{"compound": "La4SiAs2Se", "space_group": "P2/m", "system": "P substituting for Si, 25% P", "method": "PBEsol", "remark": "doubtful: the average over energy may be far from the value at the Fermi level itself, and can even change the other way", "N(E) within ~0.4 eV of E_F [states/eV per atom]": 0.286}
{"compound": "orthorhombic Zn2Cd2S3Se", "space_group": "Fmm2", "system": "arsenic incorporated on the sulfur sublattice (As_S) (site 2 of 2), 1 in 12", "method": "r2SCAN", "total spin magnetic moment of the cell [μB]": 1, "maximum site-projected spin moment [μB]": 0.327}
{"compound": "tetragonal PtNb2Ti", "space_group": "P4_2/mmc", "system": "palladium incorporated on the platinum sublattice (Pd_Pt), 1 in 8", "method": "SOGGA", "N(E) within ~0.4 eV of E_F [states/eV per atom]": 0.878}
{"compound": "cubic Pt2ScY", "space_group": "Fm-3m", "method": "r²SCAN-L", "remark": "doubtful: it includes the strain energy of another functional's geometry", "formation energy from the elements [eV/atom]": -1.20}
{"compound": "orthorhombic SnZnFeO4", "space_group": "Imma", "method": "r2SCAN", "N(E) within ~0.4 eV of E_F [states/eV per atom]": 0.170, "spin polarisation of the electronic states near the Fermi level [%]": -89.63, "maximum site-projected spin moment [μB]": 3.595}
{"compound": "CrB2", "space_group": "R-3m", "system": "(11-20) surface, 5.8 Å film", "method": "r2SCAN", "remark": "doubtful: it includes the strain energy of another functional's geometry", "γ_surf [J m-2]": 3.22}
{"compound": "tetragonal Au4La", "space_group": "I4/mmm", "method": "PET-OMat-S (machine-learned potential)", "elastic modulus C44 [GPa]": 9.53, "polycrystalline Poisson's ratio ν (Hill average)": 0.434, "longitudinal wave velocity of the polycrystalline aggregate [km s⁻¹]": 2.850, "polycrystalline transverse sound velocity [km s⁻¹]": 0.976, "elastic Debye temperature θ_D [K]": 117.7}
{"compound": "hexagonal NbSe2", "space_group": "P6_3/mmc", "method": "HSE06", "N(E) within ~0.4 eV of E_F [states/eV per atom]": 0.522}
{"compound": "CdSnPAs", "space_group": "P1", "method": "HSE06", "calculated largest gap near E_F [eV]": 0.794, "calculated occupied-unoccupied gap [eV]": 0.794}
{"compound": "tetragonal Ir3Sc2Y", "space_group": "P4/mmm", "system": "(110) surface, 9.2 Å film", "method": "r2SCAN", "average nearest-neighbor distance [Å]": 2.749, "distance between the top and bottom atomic planes of the slab [Å]": 7.511, "closest atom–atom distance [Å]": 2.671}
{"compound": "tetragonal AlZnPd2Sr", "space_group": "I-4m2", "method": "PET-OMat-S (machine-learned potential)", "elastic modulus C44 [GPa]": 26.29, "polycrystalline Poisson's ratio ν (Hill average)": 0.381, "longitudinal wave velocity of the polycrystalline aggregate [km s⁻¹]": 3.800, "polycrystalline transverse sound velocity [km s⁻¹]": 1.665, "elastic Debye temperature θ_D [K]": 204.5}
{"compound": "U3O8", "space_group": "Cmmm", "system": "(100) surface, 3.5 Å film", "method": "PBEsol", "remark": "doubtful", "N(E) within ~0.2 eV of E_F [states/eV per atom]": 1.225, "spin polarisation of the electronic states near the Fermi level [%]": 97.26}
{"compound": "monoclinic Zn3HgTe4", "space_group": "Cm", "method": "Stillinger-Weber (force field)", "G_H [GPa]": 19.05, "isotropic Young's modulus in the Voigt–Reuss–Hill (VRH) scheme [GPa]": 50.83, "polycrystalline Poisson's ratio ν (Hill average)": 0.334, "longitudinal wave velocity of the polycrystalline aggregate [km s⁻¹]": 3.466, "polycrystalline transverse sound velocity [km s⁻¹]": 1.731, "elastic Debye temperature θ_D [K]": 186.9}
{"compound": "tetragonal ZnAgSrSi2", "space_group": "I-4m2", "system": "(100) surface, 4.3 Å film", "method": "PBEsol", "remark": "doubtful", "N(E) within ~0.2 eV of E_F [states/eV per atom]": 0.328}
{"compound": "orthorhombic CoZrGe", "space_group": "Pnma", "method": "vdW-DF3-opt2", "N(E) within ~0.4 eV of E_F [states/eV per atom]": 0.720}
{"compound": "tetragonal SnPd2U2", "space_group": "P4/mbm", "system": "(100) surface, 7.4 Å film", "method": "r2SCAN", "remark": "doubtful: it includes the strain energy of another functional's geometry", "γ_surf [J m-2]": 1.35}